Calculated properties

- Ge1 In1 Se3 (P-31m): r2SCAN+rVV10 volume 26 Å³/atom
- CuIn2AsSe2 (I-4m2): r2SCAN+rVV10 volume 26 Å³/atom
- O4 Sb1 Sc1 (P2/c): r2SCAN+rVV10 volume 12 Å³/atom
- Au1 Hf2 O24 Ti9 (P2): HSE06 volume 11 Å³/atom